DFT results

## WMoS4 in Cm, sheet, 1 layer
PBE+D3(BJ) results
electron affinity χ: 4.0 eV

## AuPb₄ in #68
GGA-PBEsol results
unit-cell parameter a: 6.902 Å
unit-cell parameter b: 12.07 Å
lattice parameter c: 6.775 Å
density: 12.07 g/cm3
average nearest-neighbour interatomic distance: 2.936 Å
mean Au–neighbor distance (8 nearest neighbors): 2.967 Å